First-principles data

SnS2 (space group R-3m), W_Sn (site 1 of 2), 1-in-12 replacement / rVV10 (remark: doubtful) / substitutional energy: 0.0 eV
cubic antiperovskite Ca3GeO (space group Pm-3m), S substituting for O, 1 in 8 / DFT (LDA) / substitutional energy: 4.0 eV
Hf6IrSb2 (space group P31m), Bi_Sb, 1-in-6 replacement / DFT-PBEsol / substitutional energy: 1.0 eV
NbAsTe (space group C2/m), W_Nb, 1-in-10 replacement / SCAN+rVV10 (remark: doubtful: it includes the strain energy of another functional's geometry) / substitutional energy: 2.2 eV
In3B3P5As (space group P3m1), Al_In (site 2 of 3), 1-in-9 replacement / TM (remark: doubtful: it includes the strain energy of another functional's geometry) / substitutional energy: -1.4 eV
Sb3Te2 (space group R-3m), P_Te, 1-in-26 replacement / DFT-PBEsol / substitutional energy: 0.9 eV
PdCu4In (space group F-43m), Sn_In, 1-in-4 replacement / DFT-PBEsol / substitutional energy: 0.1 eV
Ga4TeSe3 (space group Pmn21), Ge substituting for Ga (site 3 of 4), 1 in 16 / MACE-MPA-0+D3(BJ) (machine-learned potential) / substitutional energy: 1.0 eV
ordered Ba0.5Sr0.5SnSe2 (space group P2/m), Bi_Se (next to 1 Ba, 3 Sn and 2 Sr), 1-in-16 replacement / DFT-PBEsol / substitutional energy: 2.4 eV
AgCu7 (space group Cmmm), In_Ag, 1-in-4 replacement / r2SCAN+D3(BJ)-ATM (remark: doubtful: it includes the strain energy of another functional's geometry) / substitutional energy: -0.3 eV
BiTaO4 (space group P-1), Ge substituting for Bi (site 2 of 2), 1 in 4 / hybrid DFT (HSE06) / substitutional energy: 1.3 eV
ordered AlAs0.6Sb0.4 (space group Cm), Te_Sb (site 1 of 2), 1-in-6 replacement / vdW-DF-C09 (remark: doubtful: it includes the strain energy of another functional's geometry) / substitutional energy: 0.5 eV